We ran LDA on SnGeSSe (Pm) (shear strain of +2.25% between the [100] and [001] directions) and found that its calculated bandgap energy is 0.3 eV.
We ran r2SCAN+D3(BJ) on C6F8O4 (P-1) (-3% axial strain in the [100] direction) (remark: doubtful) and found that its hole effective mass mh* harmonically averaged over directions is 7.264 mₑ.
We ran rMS-RPBEl on LaIrPd (Imma) (under biaxial strain of +4.5% in the (001) plane, other dimensions fixed) and found that its DOS within ~0.2 eV of EF is 0.730 states/eV per atom.
When In3Ga2NSb4 (Imm2) is calculated with HSE06, the calculated bandgap energy is 0.0 eV.
When InGaBi2 (I-42d) (+1.2% biaxial strain in the (001) plane) is calculated with PET-OMAD-S (machine-learned potential), the mean atomic volume is 35 Å3/atom.
We ran SOGGA on MgSn4S5 (I4/m) and found that its mean atomic volume is 22 Å3/atom.
When L12 PtNi3 (Pm-3m) is calculated with LDA, the mean atomic volume is 11 Å3/atom.
We ran PBEsol on Nb3Hf2Ta3C8 (P2/m) (remark: without LO-TO splitting) and found that its ω_max(Γ) is 702 cm^-1.
When SrPbMo2O8 (I-4) (-0.8% axial strain in the [001] direction) is calculated with PBEsol, the strain energy is 0.273 meV per atom and the stress along the uniaxial loading direction (positive for tension) is -0.586 GPa.
When Rb2ReCl6 (Fm-3m) (on the lattice of K2ReCl6) is calculated with LDA, the magnetic moment per atom is 0.3 μB per atom.
When C5H5NO3S (P21/c) (at 4 GPa) is calculated with rVV10 (remark: doubtful), the hole effective mass mh* harmonically averaged over directions is 5.886 mₑ.
When Ti2NbGe2 (P4/mbm) is calculated with r2SCAN, the lattice parameter a is 6.827 angstrom, the lattice parameter c is 3.465 angstrom, the volumetric mass density is 6.867 g/cm^3 and the ⟨dNN⟩ is 2.579 angstrom.
When Sc5GaN6 (C2/m) (under biaxial strain of +1% in the (001) plane) is calculated with PBEsol (remark: doubtful), the effective mass of electrons is 0.28 mₑ.
When Ti2ZrSe5Te (P3m1) (-1.5% biaxial strain in the (0001) plane) is calculated with HSE06, the DOS within ~0.2 eV of EF is 0.142 states/eV per atom.
When Ca2CuGe2 (C2/m) is calculated with optPBE-vdW (remark: doubtful: it includes the strain energy of another functional's geometry), the formation enthalpy is -0.6 eV/atom.
When CoNi4Ru2Ge4 (P3m1) is calculated with PBEsol, the mean atomic volume is 13 Å3/atom.
We ran PBEsol on NaIBr (Cm) and found that its formation enthalpy is -1.1 eV/atom.
We ran HSE06 on W2Nb2CN (P3m1) (remark: doubtful: it includes the strain energy of another functional's geometry) and found that its formation enthalpy is -0.4 eV/atom.
When USbS (P4/nmm) is calculated with r2SCAN, the mean atomic volume is 25 Å3/atom.
When Ti2WCr3 (P4/mmm) is calculated with r2SCAN, the mean atomic volume is 14 Å3/atom.
When AgNaIn2Se4 (I-42m) is calculated with GW (G0W0@r2SCAN), the calculated Eg (direct) is 1.506 eV.
We ran PBEsol+DMFT on MnPd3Cu4 (Immm) and found that its largest long-lived d-shell local moment in the paramagnetic state is 4.007 μB and its maximum instantaneous local moment of a d shell is 4.088 μB.
We ran r2SCAN on C4H12I4N2 (P-1) (at 4 gigapascals) (remark: without LO-TO splitting) and found that its ω_max(Γ) is 3244 cm^-1.
We ran PBEsol+DMFT on FeMnO3 (P21/m) (at 8 GPa) and found that its largest long-lived d-shell local moment in the paramagnetic state is 3.769 μB and its maximum instantaneous local moment of a d shell is 3.800 μB.